zinc-blende BAs, selenium substituting for arsenic (Se_As) / HSE06 / distance from the Se atom to its nearest neighbour, B (charge 0) 2.12 Å / displacement of the Se atom from the lattice site (charge 0) 0.02 Å